Computed values

With r2SCAN molecular dynamics, we obtain for the recoil ejection of SiF2(OH) from the surface of α-cristobalite SiO$_2$(101), 4.9 nm⁻² F, + 3.7 nm⁻² HF (SiF$_2$(OH) with 1 Si-O bond to the surface given 13.49 eV of translational energy straight out along the normal, its Si starting 1.03 Å under the highest atom, single run in a 1.63 nm² cell at 0 K) a net rise of the SiF$_2$(OH) over the first 124.43 fs of 3.50 Å.